DFT results

crystal  space group  theory  result
potassium heptafluoroprotactinate(V)  C2/c  r²SCAN+rVV10  net magnetization 0.00 Bohr magnetons per atom
HgZn3Te4  I-42m  the study of doping limits (r²SCAN+rVV10, against HSE06's band edges)  p-type doping limit above the VBM -0.52 eV; n-type doping limit below the conduction band minimum 0.44 eV